An O atom (bonded to 2 Ga and 1 Zn; 1.61 Å from the defect) at interstitial H (charge -1; as a hydroxyl; nearest metals Zn at 2.2 Å, Zn at 2.4 Å, Ga at 2.5 Å, Ga at 3.0 Å and Ga at 3.0 Å) in amorphous gallium-zinc oxide (1:1 Ga:Zn) was studied in r2SCAN (remark: such values missed their lab check; a learned potential made the glass; metals trap two of the electrons; includes a lasting rearrangement of the glass), where its ¹⁷O quadrupolar coupling constant C_Q equals -3.79 MHz and its EFG tensor asymmetry equals 0.18. An O atom (bonded to 3 Ga; 2.58 Å from the defect) at interstitial H (charge -1; as H on metal; nearest metals Zn at 1.7 Å, Ga at 1.7 Å, Ga at 2.6 Å, Ga at 2.6 Å and Ga at 3.3 Å) in amorphous gallium-zinc oxide (5:1 Ga:Zn) was studied in LAK on r²SCAN geometries (remark: such values missed their lab check; a learned potential made the glass; usually not the lowest form at this charge), where its ¹⁷O quadrupolar coupling constant C_Q equals 6.30 MHz. Within HSE06 on r²SCAN geometries, an O atom (bonded to 2 In and 1 Ga; 3.55 Å from the defect) at an O vacancy (charge 0; the missing O was bonded to 2 In, 1 Ga and 1 Zn; nearest metals Ga at 1.5 Å, In at 2.1 Å, In at 2.6 Å, Zn at 2.9 Å and Zn at 3.0 Å) in amorphous indium gallium zinc oxide with an atomic ratio of In:Ga:Zn = 3:2:1 (remark: such values missed their lab check; a learned potential made the glass) is found to have a ¹⁷O quadrupolar coupling constant C_Q of 4.61 MHz. An O atom (bonded to 2 Ga; to 1 In and 2 Ga without the defect; 3.29 Å from the defect) at an O vacancy (charge +2; the missing O was bonded to 1 In and 2 Ga; nearest metals Ga at 2.2 Å, In at 2.2 Å, Ga at 2.8 Å, Zn at 3.0 Å and In at 3.1 Å) in amorphous indium gallium zinc oxide with an atomic ratio of In:Ga:Zn = 2:3:1 was studied in HSE06 on r²SCAN geometries (remark: such values missed their lab check; a learned potential made the glass), where its ¹⁷O quadrupolar coupling constant C_Q equals 5.58 MHz. Within LAK on r²SCAN geometries, an O atom (bonded to 3 In; 2.70 Å from the defect) (the higher in coupling of 2 such) at an O vacancy with one H 2.1 Å away (charge -1; as H on metal; the missing O was bonded to 3 In and 1 Zn; the metals nearest to the vacant site are In at 1.6 Å, In at 1.8 Å, Zn at 2.4 Å, In at 2.8 Å and In at 3.5 Å) in amorphous indium gallium zinc oxide with an atomic ratio of In:Ga:Zn = 10:1:1 (remark: such values missed their lab check; a learned potential made the glass; it may ionize in a larger cell; metals trap two of the electrons, and in HSE06 such forms are almost never as stable as charge +1) is found to have a ¹⁷O quadrupolar coupling constant C_Q of 5.42 MHz. Within HSE06 on r²SCAN geometries, an O atom (bonded to 2 Ga and 1 Zn at 1.84 to 2.03 Å) in amorphous indium gallium zinc oxide with an atomic ratio of In:Ga:Zn = 1:4:1 (defect-free, melt-quenched sample 8) (remark: such values missed their lab check; a learned potential made the glass) is found to have a ¹⁷O quadrupolar coupling constant C_Q of 3.84 MHz. An O atom (bonded to 1 In and 3 Zn at 2.01 to 2.11 Å) in amorphous indium-zinc oxide (2:1 In:Zn) (defect-free, melt-quenched sample 6) was studied in HSE06 on r²SCAN geometries (remark: such values missed their lab check; a learned potential made the glass), where its ¹⁷O quadrupolar coupling constant C_Q equals -3.26 MHz. Within HSE06 on r²SCAN geometries, an O atom (bonded to 3 In at 2.06 to 2.12 Å) in amorphous In-Zn oxide (In:Zn = 5:1) (defect-free, quenched sample 7) (remark: such values missed their lab check; a learned potential made the glass) is found to have a ¹⁷O quadrupolar coupling constant C_Q of 5.61 MHz. An O atom (bonded to 3 In and 1 Zn at 2.10 to 2.24 Å) in amorphous indium gallium zinc oxide with an atomic ratio of In:Ga:Zn = 2:1:2 (defect-free, melt-quenched sample 6) was studied in HSE06 on r²SCAN geometries (remark: such values missed their lab check; a learned potential made the glass), where its ¹⁷O quadrupolar coupling constant C_Q equals 2.35 MHz.